Computed values

Rb2(PF6)Cl (space group C2/m)
functional: r2SCAN
nearest-neighbour P–F distance: 1.61 angstrom
nearest-neighbour Rb–F distance: 2.97 angstrom
nearest-neighbour Rb–Cl distance: 3.41 angstrom

MgSSc₃ (space group Pm3̄m, no. 221)
functional: r2SCAN
nearest-neighbour Sc–S distance: 2.44 angstrom
nearest-neighbour Sc–Mg distance: 3.44 angstrom

B₃HfNb (space group Cmcm, no. 63)
functional: r2SCAN
first-neighbor distance r(B–B): 1.82 angstrom
nearest-neighbour Nb–B distance: 2.42 angstrom
nearest-neighbour Hf–B distance: 2.49 angstrom

Ag₂Fr₂Te₄Zr (space group C222, no. 21)
functional: r2SCAN+rVV10
nearest-neighbour Zr–Te distance: 2.76 angstrom
nearest-neighbour Ag–Te distance: 2.82 angstrom
nearest-neighbour Fr–Te distance: 3.95 angstrom

HfN₃RbTi (space group Cmcm, no. 63)
functional: r2SCAN
nearest-neighbour Ti–N distance: 1.83 angstrom
nearest-neighbour Hf–N distance: 2.03 angstrom
nearest-neighbour Rb–N distance: 2.87 angstrom

Co₂Si₂Sr (space group Cmcm, no. 63)
functional: r2SCAN
nearest-neighbour Co–Si distance: 2.22 angstrom
nearest-neighbour Sr–Co distance: 3.17 angstrom

As₂CaO₆ (space group C2/c, no. 15)
functional: r2SCAN
nearest-neighbour As–O distance: 1.67 angstrom
nearest-neighbour Ca–O distance: 2.43 angstrom

AlGa₃Sr₂ (space group P6̄m2, no. 187)
functional: r2SCAN
nearest-neighbour Ga–Al distance: 2.51 angstrom
first-neighbor distance r(Ga–Ga): 2.51 angstrom
nearest-neighbour Sr–Ga distance: 3.46 angstrom

Br₃CuFr (space group I4/mmm, no. 139)
functional: r2SCAN+rVV10
nearest-neighbour Cu–Br distance: 2.31 angstrom
nearest-neighbour Fr–Br distance: 3.73 angstrom

Ca₂CeN₄Th (space group P2/m, no. 10)
functional: r2SCAN
nearest-neighbour Ce–N distance: 2.43 angstrom
nearest-neighbour Th–N distance: 2.47 angstrom
nearest-neighbour Ca–N distance: 2.61 angstrom

CeCoF₆Rb (space group Imma, no. 74)
functional: r2SCAN+U
nearest-neighbour Co–F distance: 2.02 angstrom
nearest-neighbour Ce–F distance: 2.34 angstrom
nearest-neighbour Rb–F distance: 3.00 angstrom

GeLiRh₂ (space group Fm3̄m, no. 225)
functional: r2SCAN
nearest-neighbour Li–Rh distance: 2.54 angstrom
nearest-neighbour Rh–Ge distance: 2.54 angstrom

RbPbCl3 (space group R-3)
functional: r2SCAN+rVV10
nearest-neighbour Pb–Cl distance: 2.86 angstrom
nearest-neighbour Rb–Cl distance: 3.20 angstrom

Ba₅N₆Zr₂ (space group P1̄, no. 2)
functional: r2SCAN
nearest-neighbour Zr–N distance: 2.02 angstrom
nearest-neighbour Ba–N distance: 2.59 angstrom

Fe₃Rh₄Zn (space group Pmmm, no. 47)
functional: r2SCAN
nearest-neighbour Fe–Rh distance: 2.55 angstrom
nearest-neighbour Rh–Zn distance: 2.59 angstrom

Ag₄AuIn (space group C2/m, no. 12)
functional: r2SCAN
first-neighbor distance r(Ag–Ag): 2.87 angstrom
nearest-neighbour Au–In distance: 2.90 angstrom